{"formula": "B2 W₀.₅Mo₀.₅", "case": "(110) slab, film thickness 4.5 Å", "xc": "EAM (force field)", "surface energy σ [J m-2]": 2.37}